Simulation summary

formula & symmetry & case & theory & result \\
\hline
CdSnO3 & C2/m, monoclinic & - & GGA-PBE & formation energy -1.35 eV/atom \\
Lu2AgGa & P4/mmm, tetragonal & at 6 GPa & GGA-PBE & volume 20.6 Å³/atom \\
La2AuZn & P4/mmm, tetragonal & - & GGA-PBEsol & density of states within about 0.2 eV of the Fermi level 0.911 states/eV per atom; mean Fermi velocity 3.504 10⁵ m/s \\
hcp La & P6_3/mmc, hexagonal & - & AM05 & lowest optical phonon at the zone centre (negative if imaginary) 34.06 cm⁻¹ \\